At the DFT-r2SCAN level, a Ga atom (bonded to 5 O; 2.64 Å from the defect) at an O vacancy holding two H (charge +2; as one H on metal and a hydroxyl; the missing O was bonded to 3 Ga; nearest metals Ga at 1.8 Å, Ga at 2.3 Å, Ga at 2.7 Å, Ga at 3.0 Å and Ga at 3.0 Å) in amorphous oxide of In and Ga in the atomic ratio 1:2 (remark: not checked against measurements; a learned potential made the glass; without the cell's charged background, about 0.2 eV higher per unit of positive charge; with the core hole its sign may differ) shows a ΔEB(Ga 1s, initial state) with respect to the pristine-film Ga average of 0.08 eV and a Ga 1s BE shift (initial state only, same atom, defective minus pristine) of 0.35 eV.
At the PBE0-D3(BJ)/SMD//B3LYP-D4 with no outer waters level, [Au(C2H8NO)(OH)(H2O)2]³⁺(aq) + C2H7NO(aq) ⇌ [Au(C2H7NO)2(H2O)]³⁺(aq) + 2 H2O (ligand, in any protonation state: ethanolamine) (remark: the same calculation in ωB97M-V/SMD missed its lab check; the method's mean absolute error on like measurements is 10.0 log units; a structure keeps a stray imaginary mode) shows a binding constant expressed as log10 K at 25 °C of 20.4.
According to HSE06 on r2SCAN geometries, an O atom (bonded to 1 In and 3 Zn; 3.33 Å from the defect) at an O vacancy (charge 0; the missing O was bonded to 1 In and 2 Zn; nearest metals Zn at 1.4 Å, Zn at 1.7 Å, In at 1.9 Å, Zn at 3.4 Å and Zn at 3.5 Å) in amorphous oxide of In and Zn in the atomic ratio 1:1 (remark: such values missed their lab check; a learned potential made the glass; the sign means little, as η is near 1) has a ¹⁷O NMR quadrupolar coupling parameter C_Q of 2.82 MHz.
According to r2SCAN+rVV10, polar Pca2₁ HfO2 containing Ba on 6.25% of cation sites together with compensating O-site vacancies on 3.12% of O sites ((001) film at +2% biaxial strain, one quasi-random Hf30Ba2O62 cell, uniform polarization reversal with oxygen crossing the cation planes, through Pbcm) has a volume per cation at the transition state of 33.94 Å3 and a calculated bandgap (at the transition state) of 3.92 eV.
According to rev-vdW-DF2, the reaction Cu(CF3C(O)CC(CF3)O)(hfac)* → Cu(hfac)* + CF3C(O)CC(CF3)O* on Al/Cu-terminated θ-CuAl2(101) (hfac: hexafluoroacetylacetonate) (remark: this method missed its lab check; the surface itself rearranges) has an Ea from the adsorbed reactant of 0.29 eV.
At the HISS level, interstitial H in amorphous In-Ga-Zn oxide (In:Ga:Zn = 2:2:1) (168-atom sample no. 6, Fermi level at the conduction band minimum, against ½H2) (remark: a learned potential made the glass; not checked against measurements; includes a lasting rearrangement of the glass) shows a minimum formation energy across sites in the -1 charge state (O–H configuration with two electrons trapped nearby) of -0.37 eV.
At the LAK on r2SCAN geometries level, an O atom (bonded to 4 In; 2.75 Å from the defect) at an O vacancy (charge 0; the missing O was bonded to 4 In; nearest metals In at 1.6 Å, In at 1.9 Å, In at 2.0 Å, In at 2.7 Å and In at 3.6 Å) in a-In–Ga–Zn–O with cation ratio In:Ga:Zn = 4:1:1 (remark: such values missed their lab check; a learned potential made the glass) shows a ¹⁷O NMR quadrupolar coupling parameter C_Q of -2.86 MHz.
According to harmonic transition-state theory on r2SCAN+rVV10//rev-vdW-DF2, the reaction HCOOH* → HCO* + OH* on Ru(0001) precovered with 0.6 cymene per nm² (1.59 nm² cell, cymene: p-cymene) (remark: the same calculation in rev-vdW-DF2 missed its lab check on clean surfaces' barriers; any barrier to entering the layer is left out) has a log10 of the probability of reaction per impinging gas molecule at 300 °C, provided the layer does not block it of 0.0.
At the DFT-r2SCAN level, amorphous gallium zinc oxide (1:1 Ga:Zn) with one O replaced by N (at an O site originally bonded to Ga at 1.85 Å, Ga at 1.89 Å, Zn at 2.12 Å, Zn at 2.25 Å) (remark: a learned potential made the glass; not checked against measurements, and a related check on crystals missed; a single hole may be bound too weakly; one site in one model) shows an Ec − ε(-1/0) of 0.80 eV and an ε(-1/0) − Ev of 0.81 eV.
At the LDA on r2SCAN+rVV10 geometries level, a free-standing (101) film of 6 cation layers cut from tetragonal (P42/nmc) ZrO2 (indexed on a 3.6 × 3.6 × 5.2 Å cell, bare, doped with 1 Hf for Zr per 45 Å² cell, dopants in the outermost cation layer) (remark: not checked against measurements) shows a solution energy (taking up monoclinic HfO2 and giving off monoclinic ZrO2) of 0.151 eV per Hf and a vacuum-level step change ΔΔE_vac (doped minus undoped, dopant side minus opposite side) of 0.04 eV.
At the PBEsol ΔSCF on r2SCAN+rVV10 geometries level, a C atom (bonded to 2 H, C and S) of intact adsorbed BuSH on clean anatase TiO2(101) surface (coverage 0.86 per nm²) (remark: its lab check passed, but had no case like this) shows a C 1s core ionization energy (relative to the vacuum level of the surface with no adsorbate, calibrated using one experimental peak) of 290.87 eV.
According to DFT-r2SCAN, Mg on Al's site at the perfect basal screw dislocation in AlN in P63mc (Burgers vector 1/3⟨11-20⟩, line along ⟨11-20⟩, core structure: shuffle set, in the middle of a six-membered ring, one defect per 12.4 Å of line) has a dNN(Mg), bulk, q = -1 of 2.02 angstrom and a Löwdin atomic charge on Mg in the bulk (q = -1) of 1.65 e.
At the r2SCAN+rVV10 on rev-vdW-DF2 geometries level, an ordered monolayer of the sulfonic acid C6H6O3S (R-SO3H → RSO3* + H*, R = phenyl, H* on a surface anion) on bare monoclinic ZrO2(-111) (4.51 molecules per nm², 2 per cell) (remark: not checked against measurements) shows a monolayer formation energy per molecule from the uncoated substrate and the vapor (negative values favorable) of -2.77 eV.
At the HISS level, N_Si near the interface of SiO2 with the polar (0001) and (000-1) faces of 4H-SiC (0.6 Å into the 4H-SiC from interface 2, the C face, (000-1), of 4H-SiC against SiO2, at a site bonded to 4 C, Fermi level at the VBM of 4H-SiC, against N2 molecules and Si) (remark: one site in one model; includes a wider rearrangement of the stack; not checked against measurements) shows an E^f (q = +3) of 2.43 eV, an E^f (q = +1) of 0.67 eV, an E^f (q = 0) of 2.70 eV, an E^f (q = -1) of 5.77 eV, an E^f (q = -2) of 10.42 eV and an E^f (q = -3) of 14.93 eV.
At the DD-r2SCAN level, the complex formed by Nb substituting for Hf and Sr substituting for Hf in monoclinic hafnium dioxide in P2_1/c, #14 (in its lowest form at each charge) (remark: the pair may not be bound; the supercell may bias an open shell's anisotropy; not checked against measurements) shows a lowest diagonal component of the elastic dipole tensor in its principal axes, for charge state -3 and a Fermi level at the valence band edge (positive if it swells the crystal) of 17.5 eV, an intermediate principal value of the elastic dipole tensor (positive = expansive) for charge state -3, Fermi level at the VBM of 21.4 eV and a maximum principal elastic dipole, charge -3, EF − E_VBM = 0 (positive for expansion) of 34.1 eV.
At the harmonic transition-state theory on rev-vdW-DF2 level, the reaction Ni(CH2CHCH2)(Cp)* → Ni(CH2CHCH)(Cp)* + H* on Al/Ni-terminated NiAl(110) precovered with 4.3 C2H5 per nm² (0.94 nm² cell) (remark: this method missed its lab check on clean surfaces' barriers; the layer rearranges into a higher form than its reference, and a lower one may exist; may be too fast, as any rise to the separated fragments isn't counted) shows a base-10 logarithm of the forward reaction rate constant in s⁻¹ at 200 °C of -0.7, a base-10 logarithm of the forward reaction rate constant in s⁻¹ at 300 °C of 1.5, a base-10 logarithm of the forward reaction rate constant in s⁻¹ at 400 °C of 3.1 and a log10 of the probability of reaction per impinging gas molecule at 300 °C, provided the layer does not block it of -12.3.